DFT results

Hf-Cu-Zn-Al compound HfCu4ZnAl2 in P4/mmm
functional: r²SCAN+SOC
formation energy from the elements: -0.22 eV/atom